DFT results

hybrid DFT (HSE06) predicts that Al on Zr's site next to Y on Zr's site in monoclinic ZrO2 in P21/c (charge -1, spin 1/2, about C1 symmetry, nucleus: Zr with 7 O at 2.08 to 2.22 Å, 3.2 Å from the atom with the most spin) (remark: this charge is never the stable one) has a quadrupolar coupling constant of ⁹¹Zr of -22.3 MHz, an EFG asymmetry parameter η of 0.62, a site spin magnetisation (Voronoi-cell integration) of -0.005 electrons, a net s-electron spin within the atom's projector augmented-wave sphere of -0.001 electrons and an integrated d spin density inside the atomic PAW sphere of -0.003 electrons.